Simulation summary

Formula  System  Functional  Remark  Result
plasma-free, thermal ALD of NiSi2 on its own Si-terminated (111) face, dosing nickelocene before SiH3N(CH3)2  doses: 10 Pa for 2 s then 100 Pa for 10 s, with 5 s purges  a mean-field microkinetic model on r2SCAN+rVV10//rev-vdW-DF2 (worse than guessing on published processes)  this model missed its lab check; growth from the precursor alone may be false; the model has no sink for the precursor's carbon, so any that stays limits growth; no growth of NiSi2; that may be false, as this functional puts deposition too far uphill; the cycles swing, perhaps falsely, and their mean is taken  net Ni gain per ALD cycle at a substrate temperature of 100 °C 0.024 atoms/nm²; net Si gain per ALD cycle at a substrate temperature of 100 °C 0.041 atoms/nm²
thermal ALD of Ni2Si on Ni-terminated δ-Ni2Si(100) (axes b < a < c) from Ni(dmap)2, then SiH2I2  doses: 10 Pa for 2 s then 100 Pa for 10 s, with 5 s purges, dmap: 1-dimethylamino-2-propoxide  a mean-field microkinetic model on rev-vdW-DF2 (worse than guessing on published processes)  this model missed its lab check; growth from the precursor alone may be false; the model has no sink for the precursor's carbon, so any that stays limits growth; some by-products' volatility is assumed; saturation is unsure, as dense layers rebuild the surface; by-products leave only because the model's crowding weakens their binding; self-limited growth, off the film's composition, with solid C favoured  net Ni gain per ALD cycle at a substrate temperature of 400 °C 1.1 atoms/nm²; net Si gain per ALD cycle at a substrate temperature of 400 °C 2.2 atoms/nm²
thermal ALD of NiSi on Ni/Si-terminated NiSi(111) from Ni(CO)4, then Si2H6  doses: 10 Pa for 2 s then 100 Pa for 10 s, with 5 s purges  a mean-field microkinetic model on rev-vdW-DF2 (worse than guessing on published processes)  this model missed its lab check; growth from the precursor alone may be false; the model has no sink for the precursor's carbon, so any that stays limits growth; self-limited growth, off the film's composition, with solid SiC favoured  net Ni gain per ALD cycle at a substrate temperature of 200 °C 4.2 atoms/nm²; net Si gain per ALD cycle at a substrate temperature of 200 °C 8.4 atoms/nm²